| formula | symmetry | case | theory | remark | result |
|---|---|---|---|---|---|
| amorphous Al2O3 on amorphous InGaZnO4 | - | Ga atom (bonded to 4 O at 1.80 to 1.89 Å; 1.2 Å from the defect's centre; 0.8 Å into the amorphous InGaZnO4 from the interface) at an O vacancy with added 2 H (charge +4; 1.9 Å into the amorphous InGaZnO4 from the interface) in a stack | PBEsol ΔSCF on HSE06 geometries | atoms' shifts narrowly missed their lab check; one small model of the interface; includes a wider rearrangement of the stack; atoms move off their sites; the passivant doesn't stay bonded at the defect | core-level Ga 2p binding-energy shift (relative to the same atom without the defect) 1.84 eV; initial-state part of the Ga 2p shift (relative to the same atom without the defect) 1.81 eV; final-state (screening) part of the Ga 2p shift (relative to the same atom without the defect) 0.03 eV |
| zinc-blende GaAs | F-43m | Mg on Ga's site next to Si on As's site, charge 0, atom: Ga with 1 Si at 2.38 Å and 3 As at 2.45 to 2.51 Å, 2.4 Å from the defect | PBEsol ΔSCF on r2SCAN geometries | such values missed their lab check, which had only other elements; one k-point can split like atoms by about 0.3 eV; less sure, as charge may have moved towards the hole | core-level Ga 2p binding-energy shift (relative to the perfect crystal) -0.28 eV |
| amorphous In-Ga oxide (In:Ga = 1:5) | - | Ga atom (neighbours O at 1.86, 1.92, 1.93 and 2.15 Å; H at 1.54 Å; nearest metal Ga at 3.04 Å; 1.54 Å from the defect) at interstitial H (charge -1; as H on metal; nearest metals Ga at 1.5 Å, Ga at 2.3 Å, Ga at 2.9 Å, Ga at 3.3 Å and In at 3.4 Å) | LAK ΔSCF on r2SCAN geometries | not checked against measurements; a learned potential made the glass; usually not the lowest form at this charge; without the cell's charged background, about 0.2 eV higher per unit of positive charge | core-level Ga 2p binding-energy shift (relative to its element's mean in the defect-free film) -0.48 eV |
| amorphous Ga-Zn oxide (Ga:Zn = 1:1) | - | Ga atom (neighbours O at 1.80, 1.82, 1.85 and 1.98 Å; nearest metal Ga at 2.72 Å; 2.71 Å from the defect) at an O vacancy (charge +2; the missing O was bonded to 2 Ga and 1 Zn; nearest metals Ga at 2.7 Å, Ga at 3.2 Å, Ga at 3.3 Å, Zn at 3.4 Å and Ga at 3.5 Å) | LAK ΔSCF on r2SCAN geometries | not checked against measurements; a learned potential made the glass; includes a lasting rearrangement of the glass; without the cell's charged background, about 0.2 eV higher per unit of positive charge | core-level Ga 2p binding-energy shift (relative to its element's mean in the defect-free film) 0.58 eV |